low-density amorphous InGaZnO4 (5.24 g/cm³), O atom (bonded to 1 In, 1 Ga and 1 Zn; 3.55 Å from the defect) at interstitial H (charge -1; as a hydroxyl; nearest metals Zn at 2.4 Å, In at 2.6 Å, In at 3.0 Å, Ga at 3.2 Å and Ga at 3.2 Å) / HSE06 on r2SCAN geometries (remark: such values missed their lab check; a learned potential made the glass; metals trap two of the electrons, and in HSE06 such forms are almost never as stable as charge +1; includes a lasting rearrangement of the glass) / quadrupole coupling C_Q of ¹⁷O: 5.89 MHz
H2 adsorbed on Ru(0001) precovered with 3.9 C2H5 per nm², 1.02 nm² cell / rev-vdW-DF2 (remark: an adsorbed state may be short-lived) / net Bader charge on the adsorbate: -0.09 e / work function change on adsorption: -0.07 eV / highest harmonic wavenumber of the adsorbate: 2162 cm-1